Computed values

With r²SCAN+D3(BJ), we obtain for a nanosheet of monoclinic Bi2Sb2SeTe5 (C2/m) (1L nanosheet) a VBM depth below vacuum of 5.33 eV.
Calculations on the (11-20) facet of rhombohedral Al4P2AsSb (R3m) (t_film = 6.0 Å) with HSEsol (remark: doubtful: the step to a band edge, which was taken from another method's bands, may not hold here) yield a VBM depth below vacuum of 5.57 eV.
When Bi2O2Se (I4/mmm) is measured, the ionisation energy is 5.1 eV (n-type, valence band level). With HSE06@PBE, we obtain for the (101) facet of tetragonal Bi2O2Se (I4/mmm) (t_film = 7.5 Å) a VBM depth below vacuum of 5.36 eV.
With SCAN, we obtain for a nanosheet of 2H-WTe2 (1L nanosheet) a VBM depth below vacuum of 4.78 eV.
With PBEsol, we obtain for the (100) facet of monoclinic Ag3LiCl4 (C2/m) (t_film = 6.4 Å) a VBM depth below vacuum of 5.91 eV.
Calculations on the (110) facet of orthorhombic KCsTe3 (Cmc21) (t_film = 20.8 Å) with HSE06@PBE yield a VBM depth below vacuum of 4.75 eV.
When MoO3 (Pnma) is measured, the ionisation energy is 9.5 eV. With rev-vdW-DF2, we obtain for a nanosheet of MoO3-II (1L nanosheet) a VBM depth below vacuum of 8.68 eV.
Calculations on Si substituting for Sb in a sheet of BiSbSe2Te (1 in 7) with r²SCAN (remark: doubtful) yield a VBM depth below vacuum of 4.91 eV.
Calculations on a (010)-cut slab of Al2GaP3 (slab thickness ca. 12 Å, Miller indices {110} in the underlying cubic lattice, Sb substitution at the outermost P positions) with RPBE+D3 yield a VBM depth below vacuum of 4.13 eV.
With B3LYP, we obtain for the (110) facet of monoclinic V2Cd2O7 (C2/m) (t_film = 5.5 Å) a VBM depth below vacuum of 8.50 eV.
With PBEsol, we obtain for the (10-10) surface of hexagonal diamond Si (P63/mmc) (9.9 Å film, hydrogen-capped) a VBM depth below vacuum of 4.53 eV.
Calculations on the (0001) facet of rhombohedral Cu3InO2 (R-3m) (t_film = 6.5 Å) with PBE yield a VBM depth below vacuum of 4.72 eV.
With r²SCAN, we obtain for the (0001) facet of hexagonal Lu2O3 (t_film = 11.5 Å) a VBM depth below vacuum of 6.96 eV.
Calculations on a sheet of Hf2SnS6 with LAK yield a VBM depth below vacuum of 7.09 eV.
With PBEsol, we obtain for the (11-20) surface of InAlCTe (R3m) (3.6 Å film) a VBM depth below vacuum of 5.07 eV.
With LDA, we obtain for a nanosheet of orthorhombic ordered Sn0.5Ge0.5S (Pmc21) (2 layers thick) (remark: doubtful) a VBM depth below vacuum of 4.13 eV.
Calculations on the (010) surface of Sc2Sb2SeTe5 (Cm) (4.0 Å film) with PBE yield a VBM depth below vacuum of 4.94 eV.
As measured, the (110) surface of GaAs (F-43m) has an ionisation energy of 5.4 eV (single crystal, (110) face, cleaved surface, photoelectric yield spectra). With HSE06@PBE, we obtain for the (110) facet of GaAs (t_film = 10.2 Å) a VBM depth below vacuum of 5.28 eV.
Calculations on the (110) facet of tetragonal SnBeP2 (I-42d) (t_film = 3.8 Å) with PBEsol yield a VBM depth below vacuum of 5.45 eV.
With PBEsol, we obtain for the (11-20) facet of trigonal ordered Mg0.5Cd0.5Te (P3m1) (t_film = 4.6 Å) a VBM depth below vacuum of 5.81 eV.
Calculations on the (110) facet of thortveitite (Sc2Si2O7) (C2/m) (t_film = 10.2 Å) with PBE yield a VBM depth below vacuum of 7.30 eV.
Calculations on the (110) facet of tetragonal ordered Sn0.5Ge0.5Te (P4/mmm) (t_film = 6.1 Å) with r²SCAN yield a VBM depth below vacuum of 3.92 eV.
Calculations on a (100)-cut slab of ZnNaSb (thickness of about 9 Å, with substitution of the outermost Zn by Sn) with PBEsol yield a VBM depth below vacuum of 3.75 eV.
With HSE03, we obtain for the (11-20) facet of rhombohedral BiAlO3 (R-3) (t_film = 7.6 Å) a VBM depth below vacuum of 6.70 eV.
Calculations on the (010) facet of monoclinic TaYO4 (P21/c) (t_film = 7.4 Å) with PBEsol yield a VBM depth below vacuum of 7.46 eV.
With LDA, we obtain for a nanosheet of hexagonal InTe (P-6m2) (3 layers thick) a VBM depth below vacuum of 4.98 eV.
Calculations on the (110) facet of monoclinic In2Sc2YN5 (C2/m) (t_film = 9.4 Å) with PBE yield a VBM depth below vacuum of 3.97 eV.
Calculations on the (11-20) facet of trigonal Ge5C (P3m1) (t_film = 7.5 Å) with PBEsol yield a VBM depth below vacuum of 4.53 eV.
Measurements on CdTe (F-43m) find an ionisation energy of 5.72 eV. With PBEsol, we obtain for the (11-20) facet of hexagonal CdTe (t_film = 9.2 Å) a VBM depth below vacuum of 5.42 eV.
With revPBE+D3(BJ), we obtain for the (11-20) surface of Mg2HgZn2Te5 (R3m) (9.0 Å film) a VBM depth below vacuum of 5.33 eV.
Calculations on the (100) surface of HfO2 (P42/nmc) (8.9 Å film) with PBE yield a VBM depth below vacuum of 5.00 eV.
With r²SCAN, we obtain for a sheet of MoS2 a VBM depth below vacuum of 6.12 eV.